| Formula | Space group | Case | Theory | Remark | Computed band gap [eV] |
|---|---|---|---|---|---|
| tetragonal Ru2CoAl2 | #139 | (101) surface plane, 9.0 Å film | DFT (PBEsol) | - | 0.00 |
| monoclinic SiGe2N4 | #11 | - | DFT (PBEsol) | - | 2.76 |
| trigonal Cu2Al | #164 | (10-10) surface plane, 10.7 Å film | HISS | - | 0.00 |
| monoclinic SrSnS2 | #11 | (100) surface plane, 12.6 Å film | SCAN+rVV10 | - | 1.29 |
| orthorhombic TiMoSi | #62 | - | HISS | - | 0.00 |
| monoclinic PtCo2Cu3 | #6 | - | PBEsol+DMFT | - | 0.00 |
| tetragonal ordered K0.2Na0.8I | #139 | (100) surface plane, 9.3 Å film | hybrid DFT (HSE06) | - | 4.16 |
| monoclinic LaPd4Al3 | #12 | - | WC | - | 0.00 |
| Nb2VSe4 | C2/m | - | hybrid DFT (HSE06) | not the ground state | 0.00 |
| orthorhombic Ga2BN3 | #44 | (100) surface plane, 8.8 Å film | DFT (LDA) | - | 1.82 |
| monoclinic Al2S2Se | #12 | - | HISS | - | 3.32 |
| orthorhombic Ba3Al2GeSi | #44 | (010) surface plane, 12.5 Å film | HISS | - | 0.00 |